According to r²SCAN, cubic RhLiK2H6 [No. 225] has a Poisson's ratio from the Hill-averaged bulk and shear moduli of 0.256, a longitudinal wave speed cL in a polycrystal of 4.738 km/s, a speed of sound (shear waves, polycrystal) of 2.712 km/s and a ΘD (elastic) of 393.8 K. According to r²SCAN, a neutral Br-site vacancy (site 1 of 2) in tetragonal NbCs2SBr5 [No. 107] (supercell size: 36 atoms) has a calculated largest gap near EF of 1.651 eV and a calculated energy of the lowest unoccupied state relative to the highest occupied state of 0.000 eV. At the r2SCAN+D3(BJ)-ATM level, monoclinic Al2GaCu3Se6 [No. 5] shows a ΔHf of -0.68 eV per atom. At the GGA-PBEsol level, a neutral Ge-site vacancy (5-fold site) in tetragonal Rh4MgSr2Ge3 [No. 115] (supercell size: 30 atoms) shows a density of electronic states g(E) within roughly 0.4 eV on either side of the Fermi level of 0.427 states/eV per atom. At the HSE level, tetragonal AlAg2(100) surface [No. 129] (d_slab = 4.3 Å) shows a work function φ of 4.29 eV. At the r2SCAN+D3(BJ)-ATM level, a neutral In-on-Ga antisite in Cu2In3Ga [P-4m2] (24-atom cell) shows a density of electronic states g(E) within roughly 0.4 eV on either side of the Fermi level of 0.296 states/eV per atom. According to GGA-PBEsol, neutral antisite Hf on the Al sublattice in tetragonal AlFe2Hf [No. 123] (32-atom host supercell, chemical potentials taken from the elemental phases) has an E_f of 0.10 eV. At the LAK level, a neutral Li interstitial defect in rhombohedral Sn3TiS6Se2 [No. 166] (supercell size: 24 atoms) shows a calculated largest gap near EF of 0.876 eV and a calculated energy of the lowest unoccupied state relative to the highest occupied state of 0.000 eV. According to BEEF-vdW, a neutral Ca-on-Sn antisite in Ca3Ni4Sn4 [I-43m] (33-atom cell, from the pure elements) (remark: doubtful: it includes the strain energy of another functional's geometry) has an E_f of 1.39 eV. According to HSE, a neutral Cl-site vacancy in trigonal VAgK2Cl6 [No. 164] (supercell size: 30 atoms) has a net spin magnetization integrated over the cell of 7 μB and a maximum local spin moment of 2.558 μB. According to HSE, tetragonal CuNaC2(110) surface [No. 123] (d_slab = 10.5 Å) has a surface formation energy of 0.16 J/m^2. According to GGA-PBEsol, Co3Cu5 [P2/m] has a ΔHf of 0.14 eV per atom.